## LuMo$_{5}$ (space group P4/mmm), -1% uniaxial strain along [100]
HSE12+SOC results
density of states within about 0.2 eV of the Fermi level: 0.571 states/eV per atom
energy relative to the unstrained cell: 1.597 meV/atom
uniaxial stress, positive in tension: -3.213 GPa

## rock-salt HfN (space group Fm-3m)
DFT-r2SCAN results
density of states within about 0.4 eV of the Fermi level: 0.292 states/eV per atom

## In$_{2}$SiGeO$_{7}$ (space group Imma)
DFT (LDA) results
theoretical band gap: 1.56 eV

## MnRu$_{3}$Ga$_{2}$ (space group P$\bar{3}$m1), on the lattice of MnNi3Ga2
r²SCAN+SOC results
net magnetic moment: 0.40 μB/atom

## CdInGaSe$_{2}$Te$_{2}$ (space group C2), -1.2% uniaxial strain along [001]
DFT-r2SCAN results
static dielectric constant: 10.8

## V$_{3}$B$_{4}$ (space group Immm), on the lattice of Mo3B4
DFT-r2SCAN results
lowest optical phonon at the zone centre (negative if imaginary): 206.2 cm⁻¹

## Mg$_{4}$ZnCdS$_{6}$ (space group C2/m)
DFT-r2SCAN results
lowest optical phonon at the zone centre (negative if imaginary): 63.15 cm⁻¹
mean electronic relative permittivity: 5.741
long-wavelength refractive index (mean over directions): 2.396

## Ba2LaNbO6 (space group I4/m), -1.6% uniaxial strain along [100]
WC results
theoretical band gap: 3.03 eV

## TlAlPAs (space group R3m)
DFT-PBEsol results
lowest optical phonon at the zone centre (negative if imaginary): 31.06 cm⁻¹

## KF$_{2}$ (space group I4/mmm)
PBEsol+D3 results
theoretical band gap: 0.00 eV

## CaCdPH (space group P6$_{3}$mc)
PBEsol+D3(BJ)-ATM results
formation energy: -0.63 eV/atom

## LaY2Cu (space group P4/mmm)
DFT (LDA) results
remark: doubtful: it relaxed to a cell whose proportions differ from the given one's by over 8%
density of states within about 0.2 eV of the Fermi level: 1.332 states/eV per atom
mean Fermi velocity: 2.811 10⁵ m/s